Calculated properties

When the (100) surface of Sc3GeN (space group P4/mbm) (9.1 Å film) is calculated with DFT (r2SCAN), the computed band gap is 0.00 eV.

We ran hybrid DFT (HSE06) on Mn$_{3}$Zr$_{3}$Ge$_{2}$Si (space group P$\bar{6}$2m, #189) and found that its computed band gap is 0.00 eV.

When a two-dimensional (2D) nanosheet of UB$_{2}$O$_{6}$ (space group C2, #5) (1 layer) is calculated with HSE06+D3(BJ), the computed band gap is 4.96 eV.

When NiRhLaP$_{2}$ (space group P4/nmm, #129) is calculated with hybrid DFT (HSE06), the computed band gap is 0.00 eV.

When Ga8N2As3PSb2 (space group C2) is calculated with mTASK, the computed band gap is 1.04 eV.

When a (110) film of Fe5CoNi4 (about 8 Å thick ({310} on the underlying tetragonal axes), with Pd for the outermost Fe) is calculated with DFT (r2SCAN), the computed band gap is 0.00 eV.

We ran DFT-PBEsol on a film with its surfaces parallel to the (110) planes of LaCaS$_{2}$ (about 12 Å thick ({100} on the underlying cubic axes)) and found that its computed band gap is 0.00 eV.

When Zn2SeTe (space group I-42m) is calculated with r2SCANh, the computed band gap is 2.20 eV. In experiments on ZnSe0.5Te0.5 (alloy, F-43m), the band gap is 2.3 eV.

We ran hybrid DFT (HSE06) on YBa$_{2}$S$_{3}$ (space group C2/m, #12) and found that its computed band gap is 0.00 eV.

When the (110) surface of BaCa2Mg (space group P4/mmm) (8.3 Å film) is calculated with r2SCAN+SOC, the computed band gap is 0.00 eV.

We ran DFT (r2SCAN) on the (101) Cr$_{2}$W$_{3}$ surface (space group P4/mmm, #123) (11.9 Å film) and found that its computed band gap is 0.00 eV.

We ran HSE12s on the (100) SnIr$_{2}$SrSb surface (space group P4/nmm, #129) (4.4 Å film) and found that its computed band gap is 0.00 eV.

We ran DFT (r2SCAN) on Ga3AlN2As2 (space group P1) and found that its computed band gap is 0.00 eV.

When the (100) In$_{3}$N$_{2}$P surface (space group Imm2, #44) (7.4 Å film) is calculated with DFT (r2SCAN), the computed band gap is 0.90 eV.

We ran DFT (r2SCAN) on Ag$_{4}$BaSb$_{2}$ (space group P4$_{2}$/mnm, #136) and found that its computed band gap is 0.00 eV.

When a film with its surfaces parallel to the (100) planes of CdPb$_{4}$Te$_{5}$ (about 8 Å thick ({322} on the underlying cubic axes), with S for the outermost Te) is calculated with HISS, the computed band gap is 0.99 eV.

We ran rev-vdW-DF2 on RhIr (space group Pmmn, #59) and found that its computed band gap is 0.00 eV.

When the (100) PtK$_{2}$Sb$_{2}$ surface (space group Cmcm, #63) (13.8 Å film) is calculated with r2SCAN+rVV10 (remark: doubtful: the cells may differ in a second way, such as a distortion that only some of them made, so their differences needn't come from the stated change), the computed band gap is 0.42 eV.

When ordered Cs$_{0.25}$Rb$_{0.25}$K$_{0.5}$SrBi (space group I4mm, #107) is calculated with DFT (r2SCAN), the computed band gap is 1.05 eV.

When VLi$_{3}$S$_{3}$Se (space group R3m, #160) is calculated with HSEsol, the computed band gap is 2.79 eV.

When the (100) Cu$_{2}$AgMg surface (space group I$\bar{4}$m2, #119) (5.8 Å film) is calculated with hybrid DFT (HSE06), the computed band gap is 0.00 eV.

When a (11-20) film of In4NP3 (about 10 Å thick, with Sb for the outermost P) is calculated with HISS, the computed band gap is 1.48 eV.

When the (110) Rh$_{4}$Cr surface (space group I4/m, #87) (12.6 Å film) is calculated with rVV10, the computed band gap is 0.00 eV.

We ran HSEsol on the (10$\bar{1}$1) Co$_{6}$NbTa$_{6}$ surface (space group R$\bar{3}$m, #166) (8.4 Å film) and found that its computed band gap is 0.00 eV.

When a film with its surfaces parallel to the (010) planes of HCdOF (about 11 Å thick (on the ordered crystal's own axes)) is calculated with hybrid DFT (HSE06), the computed band gap is 3.85 eV.

When the (010) MoNb$_{5}$ surface (space group Cmmm, #65) (20.5 Å film) is calculated with LDA (VWN), the computed band gap is 0.00 eV.

When the (11$\bar{2}$0) In$_{3}$Au$_{4}$Sb$_{3}$ surface (space group P3m1, #156) (4.6 Å film) is calculated with hybrid DFT (HSE06), the computed band gap is 0.00 eV.

We ran hybrid DFT (HSE06) on Pb5SSe3Te (space group I4mm) and found that its computed band gap is 0.82 eV.

We ran DFT (LDA) on the (010) ordered Mg$_{0.2}$Hg$_{0.8}$Se$_{0.2}$Te$_{0.8}$ surface (space group Imm2, #44) (9.1 Å film) (remark: doubtful: the cells may differ in a second way, such as a distortion that only some of them made, so their differences needn't come from the stated change) and found that its computed band gap is 0.85 eV.

When the (100) surface of Hf2TiGa2 (space group P4/mbm) (3.5 Å film) is calculated with hybrid DFT (HSE06), the computed band gap is 0.00 eV.

We ran hybrid DFT (HSE06) on CrIr2 (space group P-62m) and found that its computed band gap is 0.00 eV.

We ran DFT (r2SCAN) on BaSr3Au4Sn2 (space group C2) and found that its computed band gap is 0.00 eV.